1. monoclinic hafnia in P2_1/c, F incorporated on the O sublattice next to an interstitial N atom: r²SCAN (remark: F_O–N_i can rearrange into a lower defect) metastable transition level above valence band (+2/+1) 1.34 eV, metastable transition level above valence band (+1/0) 1.52 eV, metastable transition level above valence band (0/-1) 3.01 eV